With DFT (r2SCAN), we obtain for an O atom (bonded to 1 In, 1 Ga and 1 Zn; to 2 In, 1 Ga and 1 Zn without the defect; 3.75 Å from the defect) at an O vacancy holding one H (charge -1; as H on metal; the missing O was bonded to 2 In, 1 Ga and 1 Zn; nearest metals Zn at 1.7 Å, Ga at 1.7 Å, In at 2.0 Å, In at 2.3 Å and Zn at 3.2 Å) in InGaZnO4 (amorphous, quench rate = 3 K/ps) (remark: not checked against measurements; a learned potential made the glass; it may ionize in a larger cell; metals trap two of the electrons, and in HSE06 such forms are almost never as stable as charge +1; without the cell's charged background, about 0.2 eV higher per unit of positive charge; with the core hole its sign may differ) an initial-state O 1s binding-energy shift (relative to its element's mean in the defect-free film) of -0.10 eV and an initial-state O 1s binding-energy shift (relative to the same atom without the defect) of -0.30 eV.
Calculations on an O atom (bonded to 2 In and 1 Ga; 3.23 Å from the defect) at an O vacancy holding two H (charge 0; as two H on metals; the missing O was bonded to 4 In; nearest metals In at 2.1 Å, In at 2.2 Å, In at 2.6 Å, In at 2.6 Å and In at 3.3 Å) in amorphous 4:2:3 indium-gallium-zinc oxide with DFT (r2SCAN) (remark: not checked against measurements; a learned potential made the glass; with the core hole its sign may differ) yield an initial-state O 1s binding-energy shift (relative to its element's mean in the defect-free film) of -0.08 eV and an initial-state O 1s binding-energy shift (relative to the same atom without the defect) of -0.13 eV.
Calculations on an O atom (bonded to 1 In and 2 Ga; to 1 In and 3 Ga without the defect; 3.03 Å from the defect) at interstitial H (charge -1; as a hydroxyl; nearest metals In at 2.6 Å, Ga at 2.7 Å, In at 2.8 Å, In at 2.9 Å and In at 2.9 Å) in amorphous In-Ga-Zn oxide (In:Ga:Zn = 2:2:1) with DFT (r2SCAN) (remark: not checked against measurements; a learned potential made the glass; the structure isn't a minimum in HSE06; metals trap two of the electrons, and in HSE06 such forms are almost never as stable as charge +1; includes a lasting rearrangement of the glass; without the cell's charged background, about 0.2 eV higher per unit of positive charge; with the core hole its sign may differ) yield an initial-state O 1s binding-energy shift (relative to its element's mean in the defect-free film) of 0.10 eV and an initial-state O 1s binding-energy shift (relative to the same atom without the defect) of 0.02 eV.
Calculations on an O atom (bonded to 2 In and 2 Zn; 3.63 Å from the defect) at an O vacancy (charge +2; the missing O was bonded to 3 In and 1 Zn; nearest metals In at 2.3 Å, In at 2.3 Å, Zn at 2.6 Å, In at 2.6 Å and In at 3.7 Å) in amorphous 5:1:3 indium-gallium-zinc oxide with DFT (r2SCAN) (remark: not checked against measurements; a learned potential made the glass; without the cell's charged background, about 0.2 eV higher per unit of positive charge; with the core hole its sign may differ) yield an initial-state O 1s binding-energy shift (relative to its element's mean in the defect-free film) of 0.56 eV and an initial-state O 1s binding-energy shift (relative to the same atom without the defect) of 0.37 eV.
Calculations on an O atom (bonded to 1 In, 1 Ga and 1 Zn; 2.65 Å from the defect) at interstitial H (charge -1; as H on metal; nearest metals Zn at 1.6 Å, Ga at 1.8 Å, In at 3.0 Å, In at 3.2 Å and Zn at 3.3 Å) in amorphous 2:1:1 indium-gallium-zinc oxide with DFT (r2SCAN) (remark: not checked against measurements; a learned potential made the glass; usually not the lowest form at this charge; without the cell's charged background, about 0.2 eV higher per unit of positive charge; with the core hole its sign may differ) yield an initial-state O 1s binding-energy shift (relative to its element's mean in the defect-free film) of 0.12 eV and an initial-state O 1s binding-energy shift (relative to the same atom without the defect) of -0.17 eV.